formula  symmetry  theory  remark  E_mix (ref. HfS and FeS, both P63/mmc) [meV atom⁻¹]
FeHfS₂  P3̄1m, no. 162  AM05  not the ground state; doubtful: it includes the strain energy of another functional's geometry  104.8
Fe₅HfS₆  P3̄1m, no. 162  GGA-PBEsol  not the ground state; doubtful: the cell and its end members may not have kept one structure  28.59
FeHf₅S₆  P3̄1m, no. 162  AM05  not the ground state; doubtful: it includes the strain energy of another functional's geometry  53.91